DFT results

Crystal & Space group & Functional & Result & experiment \\
\hline
MoFe$_2$Na$_2$O$_5$ & P-1 & r²SCAN+U & crystal density 5.02 g/cm³; energy above the lowest-energy combination of other phases 36 meV per atom & - \\
LaCd3Bi3 & Cm & r²SCAN & crystal density 7.95 g/cm³; energy above the lowest-energy combination of other phases 35 meV per atom; atomisation energy per atom 2.35 eV/atom; DOS at E$_F$ 0.00 per eV per atom & - \\
ScSBr & Pmmn & GGA-PBE & crystal density 2.91 g/cm³; energy above the lowest-energy combination of other phases -16 meV per atom; atomisation energy per atom 4.72 eV/atom & - \\
InY$_2$Ge$_2$ & P4/mbm & r²SCAN & crystal density 6.38 g/cm³; energy above the lowest-energy combination of other phases -2 meV per atom; atomisation energy per atom 4.49 eV/atom; DOS at E$_F$ 0.45 per eV per atom & - \\
PdFeTl$_2$F$_6$ & P4/mmm & r²SCAN+U & crystal density 7.44 g/cm³; energy above the lowest-energy combination of other phases 84 meV per atom & - \\
ε-V$_4$Ag$_2$O$_{11}$ & - & r²SCAN & crystal density 4.73 g/cm³; energy above the lowest-energy combination of other phases 24 meV per atom; atomisation energy per atom 5.37 eV/atom & - \\
brownmillerite-type Al$_2$Ca$_2$O$_5$ & - & r²SCAN & crystal density 3.50 g/cm³; atomisation energy per atom 6.15 eV/atom & density = 3480 kg/m³ (orthorhombic, prepared at 2500 MPa, X-ray density) \\
CoRbCl$_3$ & Pm-3m & r²SCAN+U & crystal density 3.48 g/cm³; energy above the lowest-energy combination of other phases 22 meV per atom & - \\
CuMn2O4 & I41/amd & r²SCAN & crystal density 5.49 g/cm³; energy above the lowest-energy combination of other phases 23 meV per atom; atomisation energy per atom 4.81 eV/atom; DOS at E$_F$ 0.47 per eV per atom & CuMn2O4 (Fd-3m): density = 5270 kg/m³ \\
CeIBr$_2$ & Cmcm & r²SCAN+U & crystal density 5.07 g/cm³; energy above the lowest-energy combination of other phases 10 meV per atom & - \\
Pt$_2$PdNiO$_6$ & Cmmm & r²SCAN+U & crystal density 9.75 g/cm³; energy above the lowest-energy combination of other phases -23 meV per atom & - \\
V$_3$B$_4$C & P6$_3$/mmc & r²SCAN & crystal density 5.36 g/cm³; energy above the lowest-energy combination of other phases 76 meV per atom; atomisation energy per atom 6.49 eV/atom; DOS at E$_F$ 0.43 per eV per atom & - \\